1. Zr2PdZn [No. 123]: r2SCAN meta-GGA nearest neighbours (Zr–Pd) 2.90 Å, nearest neighbours (Zr–Zn) 2.90 Å
2. Bi2O3 [No. 164]: r2SCAN meta-GGA nearest neighbours (Bi–O) 2.29 Å